| compound | system | theory | remark | result |
|---|---|---|---|---|
| m-phase HfO2(010) film between TiN(001) contacts with 7.5 added oxygen atoms per square nanometer | Ti atom (bonded to 6 N at 1.96 to 2.34 Å; bonded to the added N; 0.3 Å into the electrode from the electrode's outer plane) at N on O's site (1.5 Å into the monoclinic HfO2(010) from the electrode's outer plane) in a stack | r²SCAN | one small model of the interface; includes a wider rearrangement of the stack | Ti Bader charge (ground state) 1.95 e |
| monoclinic Ga2O3 | O_i–Ti_Ga, charge -1, on the Ga site with 6 O at 1.94 to 2.07 Å, atom: Ti with 7 O at 1.91 to 2.36 Å, part of the defect | r²SCAN | - | net Bader charge on Ti in the ground state 2.27 e |